YNi2B2C (I4/mmm), (100) surface, 5.3 Å film; r2SCAN+rVV10; electronic density of states near the Fermi level (within about 0.2 eV) 0.497 states/eV per atom
rhombohedral AlPdSrBa (R3m), (11-20) face, film thickness 11.0 Å; DFT (r2SCAN); electronic density of states near the Fermi level (within about 0.2 eV) 0.910 states/eV per atom
tetragonal Al3CuAg3 (I4mm), (110) face, film thickness 6.3 Å; DFT-PBEsol (remark: doubtful); electronic density of states near the Fermi level (within about 0.2 eV) 0.309 states/eV per atom
tetragonal PtGdSi (I41md); vdW-DF2; electronic density of states near the Fermi level (within about 0.2 eV) 0.668 states/eV per atom; spin polarization ratio near the Fermi energy -2.83 %; largest on-site spin moment 6.745 μ_B
tetragonal Mo2WTa3 (P4/mmm), (101) face, film thickness 12.1 Å; SOGGA; electronic density of states near the Fermi level (within about 0.2 eV) 0.904 states/eV per atom
monoclinic Co2Fe (C2/m), (001) face, film thickness 4.0 Å; hybrid DFT (HSE06); electronic density of states near the Fermi level (within about 0.2 eV) 0.402 states/eV per atom; spin polarization ratio near the Fermi energy -49.11 %; largest on-site spin moment 3.284 μ_B
orthorhombic CoTi (Cmcm), (001) face, film thickness 4.0 Å; r2SCAN+rVV10; electronic density of states near the Fermi level (within about 0.2 eV) 0.905 states/eV per atom
SrAu2Sn2 (P21/m), (100) surface, 9.5 Å film; hybrid DFT (HSE06) (remark: doubtful); electronic density of states near the Fermi level (within about 0.2 eV) 0.460 states/eV per atom
tetragonal ZnPtTi4 (P4/mmm), (101) face, film thickness 8.9 Å; hybrid DFT (HSE06); electronic density of states near the Fermi level (within about 0.2 eV) 0.696 states/eV per atom
rhombohedral TaHf2S3Se3 (R3); r2SCAN-L; electronic density of states near the Fermi level (within about 0.2 eV) 0.422 states/eV per atom
Au2MgCa, (10-10)-oriented slab, thickness t ≈ 9 Å (ordered-cell indices); HSEsol; electronic density of states near the Fermi level (within about 0.2 eV) 0.347 states/eV per atom
hexagonal InAuLu (P-62m), (10-10) face, film thickness 20.0 Å; vdW-DF2; electronic density of states near the Fermi level (within about 0.2 eV) 0.475 states/eV per atom
ZrW4Mo5 (P4/mmm), (110) surface, 6.7 Å film; DFT (r2SCAN) (remark: doubtful); electronic density of states near the Fermi level (within about 0.2 eV) 0.952 states/eV per atom
SrRhGe3 (I4mm), (100) surface, 8.8 Å film; DFT-PBEsol; electronic density of states near the Fermi level (within about 0.2 eV) 0.573 states/eV per atom
tetragonal CuPt4Nb5 (P4/mmm), (110) face, film thickness 7.9 Å; DFT-PBEsol (remark: doubtful); electronic density of states near the Fermi level (within about 0.2 eV) 1.065 states/eV per atom
trigonal AlNiPdHf (P-3m1), (10-10) face, film thickness 10.8 Å; DFT (r2SCAN); electronic density of states near the Fermi level (within about 0.2 eV) 0.562 states/eV per atom